When Ge9N10 [P63/m, no. 176] is calculated with DFT (r2SCAN), the crystal density is 4.46 g/cm3, the decomposition energy ΔE_d (compound minus competing phases) is 104 meV per atom and the crystal binding energy relative to isolated atoms is 4.40 eV per atom.